DFT results

- Mg2ZnRuO6 (space group R3), at 600 K: DFT-r2SCAN Λ_median of heat-carrying phonons 8.5 nm, median phonon group velocity (heat-carrying modes) 3.4 km s⁻¹, median phonon lifetime (heat-carrying modes) 2.1 ps
- Mn2SnS4 (space group Cmmm), at 300 K: DFT-r2SCAN Λ_median of heat-carrying phonons 27 nm, median phonon group velocity (heat-carrying modes) 2.8 km s⁻¹, median phonon lifetime (heat-carrying modes) 8.1 ps